Computed values

## NaLiWO4 (P4_122, no. 91)
r²SCAN results
shear modulus of elasticity: 29 GPa
elastic modulus (E): 75 GPa

## Ba4P2S (I-42d, no. 122)
HSE06 results
theoretical energy band gap: 1.9 eV

## wurtzite-derived Mg2SbN3, (100) face
the study of adsorption in HSE06 (starting from r2SCAN+rVV10's structures) results
HSE06 adsorption energy of O: 1.91 eV
HSE06 adsorption energy of S: -0.26 eV
HSE06 adsorption energy of O relative to that of S: 2.17 eV

## γ-Na2MoO4
an optimally tuned hybrid (PBE-based, with a spin-orbit correction) results
theoretical difference between the minimum direct gap and the fundamental gap with the optimally tuned hybrid functional: 0.03 eV

## TiTa15Pt16Ga16 (I-43m, no. 217)
PBEsol results
bulk modulus K: 191 GPa

## Pd7PtIn2Al2 (Pm, no. 6)
RPBE results
remark: +1.45 eV on another face
O adsorption energy minus CO adsorption energy (RPBE): 1.66 eV

## Sr6Ru5O18 (P21/c)
r²SCAN results
remark: the magnetic order is undecided
net spin moment: 0.0 Bohr magnetons per atom

## NaTa2In (P4/nmm, no. 129)
r2SCAN+rVV10 results
V/N: 22 Å3/atom

## KPb12MoS14 (R-3), (2-1-13) surface
r²SCAN results
surface energy γ: 0.3 J/m²

## YInTiO5 (Pnma)
HSE06 results
theoretical energy band gap: 4.2 eV

## half-Heusler NbRuSb (F-43m, no. 216)
HSE06 results
theoretical energy band gap: 1.0 eV

## Ni3P2 (I4/mmm)
r²SCAN results
net spin moment: 0.0 Bohr magnetons per atom